NiFe7 [Im-3m], +1.5% [110] uniaxial strain by GGA-PBE → density 8.018 g/cm³, mean distance to the nearest neighbour 2.461 Å, shortest distance from Fe to its first shell of neighbours 2.461 Å, longest distance from Fe to its first shell of neighbours 2.485 Å, mean transverse strain -0.378 %
MoTaS4 [P-6m2], +2% (0001) biaxial strain by LDA (VWN) → density of states within about 0.2 eV of the Fermi level 0.406 states/eV per atom
HfGe4SiN8 [R3m] by GGA-PBE → energy of formation -0.43 eV/atom
LiPb2ReO6 [Fm-3m] by MACE-MPA-0 (machine-learned potential) → bulk modulus 79 GPa
SiGe [P63/mmc], +2.4% strain along the [11-20] axis, no transverse cell relaxation by PET-OMat-S (machine-learned potential) → lowest optical phonon at the zone centre (negative if imaginary) 64.22 cm⁻¹
CsH2SbO4 [P21] by GGA-PBE → energy of formation -1.28 eV/atom
Ni3PdSi4 [Pm] by PET-OMat-S (machine-learned potential) (remark: without LO-TO splitting) → top optical phonon 405 cm-1
KO3Br [R3m], shear strain of +1.5% between the [0001] and [11-20] directions by LDA → hole mass (harmonic mean over directions) 0.765 m_e, energy relative to the unstrained cell 0.290 meV/atom, shear stress 0.414 GPa